Calculated properties

gaseous Se(NH2)(NEt2) (name: amido(diethylamido)selenium) was studied in binary-encounter-Bethe (BEB) theory on G0W0 levels//ωB97X-D3(BJ) (remark: not checked against measurements), where its Maxwell-averaged electron ionisation rate coefficient ⟨σv⟩ at Te = 2 eV equals 8.2e-16 m³/s, its Maxwell-averaged electron ionisation rate coefficient ⟨σv⟩ at Te = 3 eV equals 5.6e-15 m³/s, its Maxwell-averaged electron ionisation rate coefficient ⟨σv⟩ at Te = 5 eV equals 3.3e-14 m³/s and its Maxwell-averaged electron ionisation rate coefficient ⟨σv⟩ at Te = 10 eV equals 1.6e-13 m³/s. Within r²SCAN+rVV10, a bilayer of GaSe-type In2SeTe (Se-In-In-Te from the bottom) on GaSe-type In2SeTe (Te-In-In-Se from the bottom) with its upper layer shifted 5/12 of the cell's long diagonal from AbbA AccA stacking (sites lettered from the bottom, anions in capitals, AbbA BaaB is at 1/3) (remark: not checked against measurements) is found to have an energy referenced to the AbbA BaaB stacking configuration of 12.60 meV per unit cell and an interlayer distance between facing atomic planes of 3.167 angstrom. A C-site vacancy adjacent to an interstitial H atom in 4H-carborundum (k configuration on the C sublattice, M(q = 0) = 1 μ_B, M(q = -1) = 0 μ_B) was studied in DD-r²SCAN (remark: such values missed their lab check), where its Eem^vert (e⁻ capture, initial q = 0) equals 0.25 eV, its E_abs for electron photoemission to the conduction band from q = -1 (vertical) equals 1.17 eV, its classical (Franck-Condon) emission energy for radiative hole capture at charge -1 equals 2.33 eV and its vertical optical ionization energy, hole to the valence band, initial charge state 0 equals 3.25 eV. polar orthorhombic (Pca21) HfO2 with Ti on 6.25% of the cation sites (coherent with the (111) plane of the polar phase at -2% biaxial strain, in its own most stable orientation, one SQS supercell (Hf30Ti2O64)) was studied in HSE06 on r²SCAN+rVV10 geometries (remark: not checked against measurements), where its highest occupied electronic level measured from that of the polar Pca2_1 film, with energies lined up at the anions equals 0.00 eV and its CBM relative to the polar Pca21 film's CBM, anion-aligned equals 0.00 eV. hcp Ru (21-31) twin boundary, Mn segregant (one segregated atom for every 0.93 nm² of boundary) was studied in DFT-PBEsol (remark: the same calculation in r2SCAN missed its lab check), where its lowest segregation energy, referenced to a substitutional site in bulk Ru (negative values favour segregation) equals -0.32 eV. Within PBEsol on HSE06 geometries, Y on Al's site next to Zn on Al's site in alpha-Al2O3 (space group R-3c) (charge 0, spin 1/2, about C1 symmetry, nucleus: Al with 6 O at 1.84 to 1.98 Å, 1.87 Å from the atom with the most spin) (remark: the isotropic part lacks core polarization) is found to have an isotropic component of the aluminum-27 hyperfine interaction of -14.9 MHz and an axial part b of the aluminum-27 hyperfine interaction (A∥ = A_iso + 2b) of 0.67 MHz. Within transition-state theory on RPBE//r²SCAN+rVV10, the reaction O-SiH2(NHtBu)* + N2O → O-SiH(NHtBu)(OH)* + N2 (oxidant's insertion; following O-H* + SiH2(NHtBu)2 → O-SiH2(NHtBu)* + tBuNH2; the grafted Si is bonded to one O of the surface) on α-cristobalite SiO2(101) with a single-silanol density of 4.9 nm⁻² (1.63 nm² surface cell) (remark: not checked against measurements; a lower path may exist) is found to have a log10(r/s⁻¹) per free site from the gas at 1 Torr and 100 °C of -25.4, a log10(r/s⁻¹) per free site from the gas at 1 Torr and 200 °C of -19.3, a log10(r/s⁻¹) per free site from the gas at 1 Torr and 300 °C of -15.3 and a log10(r/s⁻¹) per free site from the gas at 1 Torr and 400 °C of -12.5. The reaction Hf* + F* + Zn(C2H5)2(g) → Hf(C2H5)* + ZnF(C2H5)(g) at a top Hf atom (originally bonded to 6 F) on HfF4(-111) (1.78 nm² cell) was studied in rev-vdW-DF2//r²SCAN+rVV10 (remark: not checked against measurements), where its ligand uptake energy (negative = exothermic) equals 1.08 eV. F on the O site adjacent to F on the O site in rutile titanium(IV) oxide (space group No. 136) (charge 0, spin 1, about C2 symmetry, nucleus: Ti with 6 O at 1.91 to 2.00 Å, 3.56 Å from the atom with the most spin, mean of 2 alike) was studied in hybrid DFT (HSE06) (remark: hardly checked against measurements for such a metal; much of the isotropic part may be the PAW potential's error; the orbital term is left out, and may be large), where its ⁴⁷Ti Fermi contact term a_iso equals -1.29 MHz. An O atom (neighbours Zn at 1.96 Å (which has 4 O), Zn at 1.98 Å (4 O), Zn at 2.02 Å (4 O), Zn at 2.09 Å (5 O)) in amorphous ternary oxide containing gallium and zinc in a mole ratio of 1 to 1 (sample 2, generated by quenching, no defect introduced, smeared by 1 eV, energy axis anchored to the peak position measured for ZnO) was studied in r²SCAN with half a core hole (remark: not checked against measurements; a learned potential made the glass), where its σ_peak (O K-edge absorption, 1st of 2 peaks) equals 0.88 Mb and its oxygen K-edge photoabsorption cross section at peak 2 of 2 equals 1.54 Mb. B on Si's site next to S on Si's site in diamond cubic Si (space group Fd-3m) (in its lowest form at each charge) was studied in DFT (r2SCAN), where its lowest principal elastic dipole moment at charge +1 and EF = Ev (positive sign: defect expands the lattice) equals -10.5 eV, its intermediate principal value of the force dipole tensor (elastic dipole, positive for dilation of the crystal) in the +1 charge state, EF at the valence band top equals -10.5 eV and its maximum principal elastic dipole, charge +1, EF − E_VBM = 0 (positive for expansion) equals 0.6 eV. cyclo[CCCCHCHCH] adsorbed on Si-terminated tetragonal WSi2(112) precovered with 14.5 Si per nm² (1.24 nm² surface supercell) was studied in rev-vdW-DF2 (remark: this method missed its lab check on clean surfaces; the surface itself rearranges; the layer rearranges into a lower form than its reference; the search may have missed a lower arrangement of the layer), where its E_form using CH4 gas and H2 gas as references equals 6.50 eV and its coverage-induced change in adsorption energy from the clean surface (positive if weaker) equals -0.19 eV.